Computed values

formula  space group  case  functional  remark  result
hafnium diboride (HfB2)  P6/mmm  O trapped at a vacancy of Hf, O coordinated by 1 B  r²SCAN  -  Bader charge of O -1.39 e; Bader volume of O 10.0 Å³
α-cristobalite SiO2(101) with 4.9 single silanols per nm²  -  reaction O-GeCl3* + NH3 → O-GeCl2(NH2)* + HCl (co-reactant's ligand exchange; following O-H* + GeCl4 → O-GeCl3* + HCl; the grafted Ge is bonded to one O of the surface), 1.63 nm² cell  r2SCAN+rVV10  this method missed its lab check on barriers  activation barrier (from the adsorbed state) 0.76 eV; transition-state energy (relative to the separated reactants) -0.13 eV; reverse barrier (from the adsorbed products) 0.16 eV; overall barrier (largest rise from any state to a later one, desorption included) 1.09 eV
isolated Ta adatom at a close-packed step edge of Rh(100)  -  -  r2SCAN+rVV10  this method missed its lab check on barriers; the program warned about an electronic state; the slab's magnetism may be an artefact  hopping barrier on the upper terrace 1.415 eV; hopping barrier along the step's foot 0.905 eV; barrier for descending the step by a hop, from its upper edge 2.111 eV; Ehrlich-Schwoebel barrier by a hop (descent saddle less terrace saddle) 1.051 eV; barrier for descending the step by exchange, from its upper edge 0.675 eV; Ehrlich-Schwoebel barrier by exchange (descent saddle less terrace saddle) -0.385 eV
w-aluminum nitride  -  Be substituting for Al paired with Zn substituting for Al, charge +1, spin 3/2, about Cs symmetry, nucleus: Al with 4 N at 1.87 to 1.90 Å, 1.89 Å from the atom with the most spin, mean of 2 alike  r2SCAN on HSE06 geometries  a lower, rearranged state exists; a state with opposed spins is lower; the ground state is unsure  quadrupole coupling eQVzz/h of ²⁷Al 4.59 MHz; net spin on the atom (in its Voronoi cell) -0.003 electrons